According to HSE06 ΔSCF on r2SCAN+rVV10 geometries, a C atom (in C7H5O2Ru; bonded to H, 2 C and Ru; one of 5 alike) of the adsorbed product of the step O-H* + RuCpEt(CO)2 → O-Ru(C5H5)(CO)2* + C2H6 on OH-terminated α-cristobalite SiO2(101) bearing 4.9 single Si–OH groups per square nanometer (at a coverage of 0.61/nm²) (remark: not checked against measurements; the product may have lower forms) has a core-level C 1s binding-energy shift (relative to C bonded to H, 2 C and Ru in gaseous RuCpEt(CO)2) of 0.64 eV.

According to HSE06 + transition-state theory with a kT/h prefactor, model 3 of an O vacancy near the interface of SiO2 on polar 4H-SiC faces (0.6 Å into the amorphous SiO2 from interface 2, the C face, (000-1), of 4H-SiC against SiO2, total charge 0, reaction: Si-C + HF → Si-F + H-C) (remark: one path at one site in one model; an end point may not be fully relaxed; may include a change elsewhere in the stack; not checked against measurements) has a log10 k_f (k_f in s⁻¹, ZPE-corrected) at 125 °C of -18.1, a log10 k_f (k_f in s⁻¹, ZPE-corrected) at 400 °C of -5.2, a log10 of the reverse-reaction rate per second with zero-point vibrational energy correction, 125 °C of -27.5 and a log10 of the reverse-reaction rate per second with zero-point vibrational energy correction, 400 °C of -10.8.

At the HSE06 level, Be on Al's site next to Ge on Al's site in wurtzite AlN (P63mc) (charge +1, spin 1/2, about C1 symmetry, nucleus: N with 4 Al at 1.89 to 1.90 Å, 2.89 Å from the atom with the most spin) shows a ¹⁴N HFC principal value A_ii (lowest in magnitude) of 0.90 MHz, a ¹⁴N principal hyperfine coupling constant (middle by magnitude) of 0.94 MHz, an A(¹⁴N) principal value (largest in magnitude) of 8.66 MHz and a core spin-polarisation contribution to the ¹⁴N Fermi contact term of -2.42 MHz.

According to PBEsol on r2SCAN geometries, an Sn atom inserted into amorphous Si2N2O (in charge state 0, mean value across supercells) (remark: not checked against measurements; a learned potential made the glass; the guest binds to a flaw of the glass in some cells; an electronic state is unsure) has an effective migration barrier over 10 Å, measured from the lowest site of 4.08 eV.

According to r²SCAN, cleavage through a sheet of Sc on Ir sites in the (111) plane of Ir (Fm-3m) (3.91 Sc per nm² or 1 per 4 primitive cells of the plane, neutral cell, cut between atomic planes 2.22 Å apart) has an energy per unit area to pull the two halves far apart without relaxation of 5.159 J/m2.

At the r2SCAN ΔSCF on HSE06 geometries level, an O atom (bonded to 2 Si at 1.60 to 1.67 Å with an angle of 156°; 3.5 Å from the defect's centre; 0.4 Å into the amorphous SiO2 from the interface) at a Si dangling bond (backed by three Si) (charge -1; 0.5 Å into the Si from the interface) in a stack of SiO2 on Si(001) (remark: atoms' shifts narrowly missed their lab check; one small model of the interface) shows an E_B − ⟨E_B⟩ for O 1s (average taken inside the amorphous SiO2 without the defect) of -1.61 eV.

At the TASK level, N on Ge's site with added H near the interface of pseudomorphic Si0.5Ge0.5 on Si(001) (3.1 Å deep in Si0.5Ge0.5, measured from interface 1) (remark: one site in one model; the passivant doesn't stay bonded at the defect; the same calculation in HSE06 missed its lab check) shows a (0/-1) charge transition level above the VBM of Si0.5Ge0.5 of 0.46 eV.

At the r²SCAN level, an ordered alloy with Sn on 1 of 16 Ru sites in Ru (P63/mmc) (neutral Ru15Sn cell of symmetry P-6m2, in tension along [0001], other stresses relaxed) (remark: run without spin, though a magnetic state lies lower at the highest stress) shows a strain perpendicular to both the pulling direction and [2-1-10] at 11.2% axial extension of -2.2 %, a strain perpendicular to both the pulling direction and [2-1-10] at 12.5% axial extension of -2.4 %, a strain perpendicular to both the pulling direction and [2-1-10] at 15% axial extension of -2.8 % and a strain perpendicular to both the pulling direction and [2-1-10] at 17.5% axial extension of -3.2 %.